| crystal | space group | system | theory | remark | result |
|---|---|---|---|---|---|
| gas-phase ligand-exchange reaction Ni(C$_2$H$_5$)Cl + Zn(C$_2$H$_5$)$_2$ → Ni(C$_2$H$_5$)$_2$ + Zn(C$_2$H$_5$)Cl | - | - | ωB97X-D3(BJ) | - | 298 K reaction entropy at 1 bar -29.6 J/(mol K); ΔZPE_rxn 0.5 kJ mol⁻¹ |
| wurtzite zinc monoxide | #186 | copper-aluminum pair (CuZn–AlZn), charge +1, Cs symmetry, local vibrational mode: the highest of 7, mainly a stretch of O-Al | PBEsol at r2SCAN's lattice | its lab check passed, but had no case like this | harmonic vibrational frequency 694 cm⁻¹ |
| a-Ga$_2$O$_3$ | - | O atom (bonded to 3 Ga; 3.04 Å from the defect) at an O vacancy (charge 0; the missing O was bonded to 3 Ga; nearest metals Ga at 1.4 Å, Ga at 1.5 Å, Ga at 2.3 Å, Ga at 3.3 Å and Ga at 3.3 Å) | DFT (r2SCAN) | such values missed their lab check; a learned potential made the glass | ¹⁷O C_Q 5.57 MHz; EFG asymmetry parameter η 0.20 |
| H$_2$O$_2$-mediated Ti–O bond scission in the TiO$_2$ model cluster Ti(OH)F$_2$-OTi(OH)$_3$ in water without cleavage of the etchant's O–O bond | - | 1 M etchant, 3 more waters treated explicitly, bond from the metal to the incoming group forms first | ωB97M-V/C-PCM//B3LYP-D4 | this method missed its lab check; includes the metal's uptake of water; the metal may hold too few waters; forms with a further bridge, which can be much lower, were left out | ΔG$_{RC}$ relative to isolated reactants (T = 25 °C) -37.9 kJ mol⁻¹; G$_{rel}$ of the 1st TS (forming Ti–O bond, 25 °C, zero at separated reactants) -13.7 kJ mol⁻¹; relative free energy ΔG of IM1 at 25 °C (bond still intact, new ligand other than water at the metal centre, separated reactants taken as zero) -35.6 kJ mol⁻¹; G$_{rel}$ of the 2nd TS (H transfer, 25 °C, reference: reactants at infinite separation) -30.2 kJ mol⁻¹; relative free energy of the bond-intact second intermediate bearing a new non-aqua ligand on the metal (25 °C, sum of isolated reactants set to zero) -52.8 kJ mol⁻¹; relative free energy of TS3 (2 H transfers, 25 °C, isolated reactants = 0) -41.0 kJ mol⁻¹ |
| baddeleyite-type hafnium(IV) oxide | - | magnesium-carbon pair (MgHf–CO), charge 0, spin 1, on the O site with 3 Hf at a mean 2.08 Å, about C1 symmetry, nucleus: Mg with 6 O at 1.99 to 2.31 Å and 1 C at 2.36 Å, part of the defect, 2.36 Å from the atom with the most spin | hybrid DFT (HSE06) | the ground state is unsure | Voronoi spin population of the atom 0.025 electrons; l = 0 projected spin population in the atom's PAW sphere -0.001 electrons; spin-up minus spin-down p occupation in the atom's PAW sphere 0.002 electrons; d-orbital spin population in the atom's PAW sphere 0.003 electrons |
| shorted capacitor of polar (Pca21) Hf0.5Zr0.5O2 (001) on Ti-ended TiN(111) and under W(110) | - | 8 cation planes thick, ordered alloy, rock-salt TiN and bcc W strained to fit the film, abrupt single-domain model, polarization counted from cubic fluorite, polarized toward the top interface | spin-polarized r2SCAN+rVV10 on geometries relaxed without spin | the same calculation in HSE06 missed its lab check | electron SBH at the interface on the tail side of the polarization vector 1.03 eV |
| amorphous InGaZnO_x (In/Ga/Zn molar ratio 3/1/1) | - | In atom (bonded to 4 O; to 5 O without the defect; 3.07 Å from the defect) at an O vacancy (charge +2; the missing O was bonded to 4 In; nearest metals In at 2.2 Å, In at 2.5 Å, In at 2.6 Å, In at 2.7 Å and In at 3.1 Å) | HSE06 on r2SCAN geometries | such values missed their lab check, which had only other elements; a learned potential made the glass | ¹¹⁵In NMR quadrupolar coupling parameter C_Q -94 MHz |
| H$_3$O⁺-mediated hydrolysis of the Ge-H bond of the GeH(SiH$_3$)$_2$-H cluster (model for SiGe) in water | - | microsolvated by 3 additional H2O, c(etchant) = 1 mol/L, direct path without an adduct | ωB97M-V/SMD//B3LYP-D4 | this method missed its lab check; the change with temperature is unreliable; ωB97M-V's barriers for Ge and SiGe are far above those from measured etch rates | largest free energy barrier at 80 °C measured from the reactants or any preceding minimum 158.2 kJ mol⁻¹; log10 of the pseudo-first-order Eyring rate constant per bond in s⁻¹ at 80 °C and 1 mol/L etchant -10.5; largest free energy barrier at 160 °C measured from the reactants or any preceding minimum 172.3 kJ mol⁻¹; log10 of the pseudo-first-order Eyring rate constant per bond in s⁻¹ at 160 °C and 1 mol/L etchant -7.8 |